Calculated properties

diamond cubic Si, S–vacancy pair (S_Si–V_Si), charge +1, spin 1/2, about Cs symmetry, nucleus: Si with 3 Si at 2.36 to 2.48 Å, 3.66 Å from the atom with the most spin, mean of 2 alike / r2SCAN on HSE06 geometries (remark: the isotropic part lacks core polarization) / ²⁹Si isotropic hyperfine coupling constant: -45.3 MHz / axial component b of the ²⁹Si hyperfine tensor (A∥ = a + 2b): -2.41 MHz
alpha-quartz SiO₂ (P3₂21), N-H pair (N_O–Hᵢ), charge -1, spin 1/2, about C1 symmetry, nucleus: Si with 4 O at 1.66 to 1.70 Å, 2.29 Å from the atom with the most spin / DD-PBE0 on HSE06 geometries (remark: this charge is never the stable one; the isotropic part lacks core polarization) / ²⁹Si isotropic hyperfine coupling constant: -606 MHz / axial component b of the ²⁹Si hyperfine tensor (A∥ = a + 2b): -33.7 MHz
β-Si3N4 (P63/m), C on Si's site next to C on Si's site, charge +1, spin 1/2, about Cs symmetry, nucleus: Si with 4 N at 1.73 to 1.79 Å, 1.79 Å from the atom with the most spin / r2SCAN on HSE06 geometries (remark: the isotropic part lacks core polarization) / ²⁹Si isotropic hyperfine coupling constant: 34.3 MHz / axial component b of the ²⁹Si hyperfine tensor (A∥ = a + 2b): -0.67 MHz
4H-SiC, substitutional F on the C site (F_C), 4H polytype, charge 0, spin 1/2, on the quasi-cubic site of C, about Cs symmetry, nucleus: Si with 4 C at 1.89 to 1.90 Å, 2.65 Å from the atom with the most spin, mean of 2 alike / r2SCAN on HSE06 geometries (remark: the isotropic part lacks core polarization) / ²⁹Si isotropic hyperfine coupling constant: -9.18 MHz / axial component b of the ²⁹Si hyperfine tensor (A∥ = a + 2b): -1.68 MHz